HSE06 gives the V$_{Si}$–Sb$_{Si}$ center in zinc-blende Si$_{0.5}$Ge$_{0.5}$ (ordered alloy) (remark: Sb_Si–v_Si(0) can rearrange into a lower defect; Sb_Si–v_Si(-1) can rearrange into a lower defect; Sb_Si–v_Si can rearrange into a lower defect) an E(0/−1) - E$_{VBM}$ of 0.52 eV and an E$_{CBM}$ - E(0/−1) of 0.58 eV. r2SCAN with HSE06 band edges predicts that the F$_{i}$ defect in AcSF (P4/nmm) has an E(+1/−1) - E$_{VBM}$ of 1.54 eV and an E$_{CBM}$ - E(+1/−1) of 1.38 eV. r2SCAN with HSE06 band edges predicts that the Al$_{Mg}$ defect in MgCdSi$_{2}$P$_{4}$ (I$\bar{4}$) has an E(+1/0) - E$_{VBM}$ of 2.07 eV and an E$_{CBM}$ - E(+1/0) of 0.04 eV. r2SCAN with HSE06 band edges gives the Si$_{Al}$ defect in ordered In$_{0.5}$Al$_{0.5}$N (Pna2$_{1}$) an E(+1/0) - E$_{VBM}$ of 2.75 eV and an E$_{CBM}$ - E(+1/0) of 0.03 eV. r2SCAN predicts that the O$_{N}$–O$_{N}$ center in BN (F$\bar{4}$3m) has an E(+2/0) - E$_{VBM}$ of 3.49 eV. DD-RSH-CAM gives W on Ta's site in BaTa2O6 (P-31m) an E(+1/0) - E$_{VBM}$ of 4.44 eV, an E$_{CBM}$ - E(+1/0) of 3.19 eV, an E(0/−1) - E$_{VBM}$ of 5.81 eV, an E$_{CBM}$ - E(0/−1) of 1.82 eV, an E(−1/−2) - E$_{VBM}$ of 6.20 eV and an E$_{CBM}$ - E(−1/−2) of 1.43 eV. HSE06 gives the V$_{N}$ defect in Y$_{4}$N$_{2}$S$_{3}$ (Pnnm) (remark: further charges may be stable) an E(+3/+2) - E$_{VBM}$ of 1.26 eV and an E$_{CBM}$ - E(+3/+2) of 0.86 eV. r2SCAN+rVV10 with HSE06 band edges predicts that the C$_{As}$ defect in Ge$_{2}$SiAs$_{3}$ (C2/m) (4i position, fractional coordinates 0.04, 0, 0.33) has an E(0/−1) - E$_{VBM}$ of 0.04 eV and an E$_{CBM}$ - E(0/−1) of 1.06 eV. r2SCAN with HSE06 band edges gives the N$_{O}$ defect in θ-Al$_{2}$O$_{3}$ (4i position, fractional coordinates 0.5, 0, 0.76) an E(+1/0) - E$_{VBM}$ of 1.13 eV, an E$_{CBM}$ - E(+1/0) of 5.43 eV, an E(0/−1) - E$_{VBM}$ of 3.44 eV and an E$_{CBM}$ - E(0/−1) of 3.12 eV. HSE06 gives interstitial Sr in Sr(OH)2 (Pnma) (remark: further charges may be stable) an E(+2/+1) - E$_{VBM}$ of 5.07 eV, an E$_{CBM}$ - E(+2/+1) of 0.85 eV, an E(+1/0) - E$_{VBM}$ of 5.25 eV and an E$_{CBM}$ - E(+1/0) of 0.67 eV. r2SCAN with HSE06 band edges predicts that the C$_{O}$ defect in X1-Y$_{2}$SiO$_{5}$ (on the 4e position, fractional coordinates 0.29, 0.07, 0.34) has an E(+4/+3) - E$_{VBM}$ of 2.38 eV, an E$_{CBM}$ - E(+4/+3) of 4.14 eV, an E(−1/−2) - E$_{VBM}$ of 4.05 eV and an E$_{CBM}$ - E(−1/−2) of 2.47 eV. DD-RSH-CAM predicts that the In$_{Cd}$ defect in ordered Cd$_{0.75}$Zn$_{0.25}$S (P$\bar{4}$3m) has an E(+1/0) - E$_{VBM}$ of 2.90 eV and an E$_{CBM}$ - E(+1/0) of 0.03 eV. r2SCAN with HSE06 band edges predicts that Mg on Cu's site in Cu2ZnSiTeS3 (Cm) (remark: further charges may be stable) has an E(+1/−1) - E$_{VBM}$ of 1.70 eV and an E$_{CBM}$ - E(+1/−1) of 0.14 eV. DD-RSH-CAM predicts that the F$_{O}$ defect in BaHI$_{3}$O$_{9}$ (P2$_{1}$/c) (on the 4e position, fractional coordinates 0.34, 0.7, 0.74) has an E(+1/−1) - E$_{VBM}$ of 3.63 eV and an E$_{CBM}$ - E(+1/−1) of 2.51 eV. r2SCAN+rVV10 with HSE06 band edges gives S on Cd's site in CdS (P63mc) (site 2b at 1/3 2/3 0.25) an E(+2/+1) - E$_{VBM}$ of 0.16 eV, an E$_{CBM}$ - E(+2/+1) of 2.02 eV, an E(+1/0) - E$_{VBM}$ of 0.74 eV, an E$_{CBM}$ - E(+1/0) of 1.44 eV, an E(0/−1) - E$_{VBM}$ of 1.74 eV and an E$_{CBM}$ - E(0/−1) of 0.44 eV. DD-RSH-CAM predicts that the Bi$_{Si}$ defect in low quartz (SiO$_{2}$) has an E(+1/0) - E$_{VBM}$ of 4.01 eV, an E$_{CBM}$ - E(+1/0) of 6.94 eV, an E(0/−1) - E$_{VBM}$ of 5.47 eV and an E$_{CBM}$ - E(0/−1) of 5.47 eV. r2SCAN with HSE06 band edges gives Ca vacancy in petedunnite (CaZnSi2O6) (C2/c) (remark: further charges may be stable) an E(−1/−2) - E$_{VBM}$ of 1.86 eV and an E$_{CBM}$ - E(−1/−2) of 4.31 eV. HSE06 predicts that the Li$_{Be}$ defect in MgBeO$_{2}$ (Pna2$_{1}$) (remark: further charges may be stable) has an E(+1/0) - E$_{VBM}$ of 0.89 eV, an E$_{CBM}$ - E(+1/0) of 5.67 eV, an E(0/−1) - E$_{VBM}$ of 1.14 eV and an E$_{CBM}$ - E(0/−1) of 5.41 eV. r2SCAN with HSE06 band edges gives the Al$_{Zn}$ defect in kesterite-type Cu$_{2}$ZnSnS$_{4}$ an E(+1/0) - E$_{VBM}$ of 1.29 eV and an E$_{CBM}$ - E(+1/0) of 0.02 eV. r2SCAN with HSE06 band edges predicts that the V$_{Ta}$ defect in Bi$_{4}$Ta$_{2}$O$_{11}$ (P$\bar{1}$) (2i position, fractional coordinates 0.41, 0.2, 0.69) has an E(+3/+2) - E$_{VBM}$ of 0.78 eV, an E$_{CBM}$ - E(+3/+2) of 3.28 eV, an E(−1/−5) - E$_{VBM}$ of 1.31 eV and an E$_{CBM}$ - E(−1/−5) of 2.75 eV. HSE06 gives the W$_{Y}$ defect in Y$_{2}$WO$_{6}$ (P2$_{1}$2$_{1}$2$_{1}$) (on the 4a site, fractional coordinates 0.02, 0.1, 0.47) an E(−2/−3) - E$_{VBM}$ of 4.53 eV and an E$_{CBM}$ - E(−2/−3) of 0.45 eV. HSE06 predicts that the Mg$_{i}$ defect in CaMgP$_{2}$O$_{7}$ (P$\bar{1}$) (remark: further charges may be stable) has an E(+2/0) - E$_{VBM}$ of 5.25 eV and an E$_{CBM}$ - E(+2/0) of 1.97 eV. DD-RSH-CAM predicts that the Mo$_{As}$ defect in Zn$_{3}$(AsO$_{4}$)$_{2}$ (P2$_{1}$/c) has an E(+1/0) - E$_{VBM}$ of 4.75 eV, an E$_{CBM}$ - E(+1/0) of 1.98 eV, an E(0/−1) - E$_{VBM}$ of 6.50 eV and an E$_{CBM}$ - E(0/−1) of 0.23 eV. HSE06 predicts that the Li$_{Hg}$ defect in ordered Hg$_{0.125}$Cd$_{0.875}$Te (F$\bar{4}$3m) has an E(0/−1) - E$_{VBM}$ of 0.06 eV and an E$_{CBM}$ - E(0/−1) of 1.22 eV. r2SCAN with HSE06 band edges gives the V$_{Zn}$ defect in ZnAlAsSe (R3m) (remark: further charges may be stable) an E(−1/−2) - E$_{VBM}$ of 1.30 eV and an E$_{CBM}$ - E(−1/−2) of 1.12 eV. r2SCAN with HSE06 band edges predicts that the K$_{Ba}$ defect in Ba$_{2}$(BO$_{3}$)Br (P$\bar{3}$m1) (2d position, fractional coordinates 1/3, 2/3, 0.7) (remark: further charges may be stable) has an E(0/−1) - E$_{VBM}$ of 1.06 eV and an E$_{CBM}$ - E(0/−1) of 3.83 eV. r2SCAN with HSE06 band edges gives the K$_{Ba}$ defect in Ba$_{2}$SrTeO$_{6}$ (R$\bar{3}$) (remark: further charges may be stable) an E(0/−1) - E$_{VBM}$ of 1.03 eV and an E$_{CBM}$ - E(0/−1) of 4.25 eV. r2SCAN+rVV10 with HSE06 band edges predicts that the Zn$_{i}$ defect in ZnTe has an E(+2/+1) - E$_{VBM}$ of 0.97 eV, an E$_{CBM}$ - E(+2/+1) of 1.35 eV, an E(+1/0) - E$_{VBM}$ of 1.19 eV and an E$_{CBM}$ - E(+1/0) of 1.13 eV. HSE06 gives C on O's site in Ag2Ti4O9 (C2/m) (site 4i at 0.48 0 0.14) an E(+4/+2) - E$_{VBM}$ of 1.50 eV, an E$_{CBM}$ - E(+4/+2) of 1.67 eV, an E(−1/−2) - E$_{VBM}$ of 2.04 eV and an E$_{CBM}$ - E(−1/−2) of 1.13 eV. r2SCAN with HSE06 band edges gives the Cl$_{O}$ defect in CaGeO$_{3}$ (P$\bar{1}$) (2i position, fractional coordinates 0.09, 0.1, 0.1) an E(+1/−1) - E$_{VBM}$ of 3.58 eV and an E$_{CBM}$ - E(+1/−1) of 1.64 eV. r2SCAN with HSE06 band edges gives N on S's site in Y2ScInS6 (R3) (site 9b at 0.04 0.68 0.27) (remark: further charges may be stable) an E(+3/+1) - E$_{VBM}$ of 0.58 eV, an E$_{CBM}$ - E(+3/+1) of 2.07 eV, an E(+1/−1) - E$_{VBM}$ of 1.02 eV and an E$_{CBM}$ - E(+1/−1) of 1.63 eV. r2SCAN with HSE06 band edges predicts that the Be$_{B}$ defect in YAB (YAl$_{3}$(BO$_{3}$)$_{4}$) (R32) (on the 9e position, fractional coordinates 0.56, 0, 0.5) (remark: further charges may be stable) has an E(0/−1) - E$_{VBM}$ of 1.72 eV and an E$_{CBM}$ - E(0/−1) of 5.65 eV.